Simulation summary

| Formula | Symmetry | Functional | r²SCAN bandgap excluding SOC [eV] |
|---|---|---|---|
| Cs2SnTe4 | #62 | r²SCAN | 0.87 |
| Mg3PoO6 | #148 | r²SCAN | 2.17 |
| Ba2GeTe3 | #15 | r²SCAN | 1.94 |
| RbLuZnTe2S | #63 | r²SCAN | 1.57 |
| Cs5BiO4F2 | Amm2 | r²SCAN | 2.59 |
| Cs2InBr5 | #107 | r²SCAN | 3.02 |
| SrLa2P2N6 | #2 | r²SCAN | 2.16 |
| RbNa2TaSe4 | #121 | r²SCAN | 2.36 |
| Cs2NaCo(CN)6 | #14 | r²SCAN | 4.85 |
| Hf(H2PO4)(PO4)·2H2O | #4 | r²SCAN | 6.06 |
| CaZrO3 | #140 | r²SCAN | 4.31 |
| LiNb(PO4)2 | C2/m | r²SCAN | 3.31 |